We ran PET-OMat-S (machine-learned potential) on Ni4Pt3 (space group C2/m) and found that its lowest q = 0 optical phonon frequency ν_opt (minus sign if imaginary) is 95.96 cm-1.
When Mo4La2O15 (space group P21/c) (+1% biaxial strain in the (001) plane) is calculated with DFT (PBEsol), the lowest q = 0 optical phonon frequency ν_opt (minus sign if imaginary) is 35.89 cm-1.
When Ta6GaSi (space group P-6m2) is calculated with PET-OMAD-S (machine-learned potential), the lowest q = 0 optical phonon frequency ν_opt (minus sign if imaginary) is 60.58 cm-1.
When Sc2PtAgAl4 (space group Amm2) is calculated with SevenNet-0 (machine-learned potential), the lowest q = 0 optical phonon frequency ν_opt (minus sign if imaginary) is 65.91 cm-1.
When CuZn3Co4V4 (space group I4mm) is calculated with SevenNet-0 (machine-learned potential), the lowest q = 0 optical phonon frequency ν_opt (minus sign if imaginary) is 66.42 cm-1.
We ran PET-OMat-S (machine-learned potential) on CoLiC4O4 (space group I-4m2) and found that its lowest q = 0 optical phonon frequency ν_opt (minus sign if imaginary) is 40.63 cm-1.
We ran rVV10 on C6H6N2O2Te (space group P-1) and found that its lowest q = 0 optical phonon frequency ν_opt (minus sign if imaginary) is 35.34 cm-1.
When TiV5Cr2 (space group I4/mmm) is calculated with DFT (PBEsol), the lowest q = 0 optical phonon frequency ν_opt (minus sign if imaginary) is 166.5 cm-1.
We ran SevenNet-0 (machine-learned potential) on CoPd2 (space group Immm) and found that its lowest q = 0 optical phonon frequency ν_opt (minus sign if imaginary) is 107.8 cm-1.
We ran PET-OMat-S (machine-learned potential) on Cr3TiC2N2 (space group C2/m) and found that its lowest q = 0 optical phonon frequency ν_opt (minus sign if imaginary) is 185.6 cm-1.
We ran PET-OMat-S (machine-learned potential) on Zn6SSe2Te3 (space group Pm) and found that its lowest q = 0 optical phonon frequency ν_opt (minus sign if imaginary) is 38.17 cm-1.
When SnMgCs2Te4 (space group I-42m) is calculated with DFT (r2SCAN), the lowest q = 0 optical phonon frequency ν_opt (minus sign if imaginary) is 41.93 cm-1.
When AlLiPdSc (space group I-4m2) is calculated with DFT (PBEsol), the lowest q = 0 optical phonon frequency ν_opt (minus sign if imaginary) is 160.6 cm-1.
We ran DFT (PBEsol) on BeAg2SnS4 (space group I-42m) and found that its lowest q = 0 optical phonon frequency ν_opt (minus sign if imaginary) is 50.42 cm-1.
When AuFe2Zr3 (space group P4/mmm) is calculated with EAM (force field), the lowest q = 0 optical phonon frequency ν_opt (minus sign if imaginary) is 65.10 cm-1.
We ran rVV10 on C24H12Cl6 (space group P-1) and found that its lowest q = 0 optical phonon frequency ν_opt (minus sign if imaginary) is 26.86 cm-1.
We ran MACE-MPA-0 (machine-learned potential) on Pd3CoHf8 (space group P4/mmm) and found that its lowest q = 0 optical phonon frequency ν_opt (minus sign if imaginary) is 31.21 cm-1.
When VZr3HfO10 (space group R3m) is calculated with SevenNet-0 (machine-learned potential), the lowest q = 0 optical phonon frequency ν_opt (minus sign if imaginary) is 73.19 cm-1.
When SnPb5Te6 (space group C2/m) is calculated with GFN1-xTB (tight binding), the lowest q = 0 optical phonon frequency ν_opt (minus sign if imaginary) is 37.58 cm-1.
When CO2 phase III (at 4 GPa) is calculated with rev-vdW-DF2, the lowest q = 0 optical phonon frequency ν_opt (minus sign if imaginary) is 93.69 cm-1.
We ran MACE-MPA-0 (machine-learned potential) on Sn2TaPb3O9 (space group P-3m1) and found that its lowest q = 0 optical phonon frequency ν_opt (minus sign if imaginary) is -69.11 cm-1.
When LiAu8 (space group I4/mmm) is calculated with MACE-MPA-0 (machine-learned potential), the lowest q = 0 optical phonon frequency ν_opt (minus sign if imaginary) is 54.48 cm-1.
We ran PET-OMat-S (machine-learned potential) on Pt3AgRu4 (space group P2/m) and found that its lowest q = 0 optical phonon frequency ν_opt (minus sign if imaginary) is 67.15 cm-1.
When Ni9Co2Cr (space group P4/mmm) is calculated with DFT (PBEsol), the lowest q = 0 optical phonon frequency ν_opt (minus sign if imaginary) is 118.9 cm-1.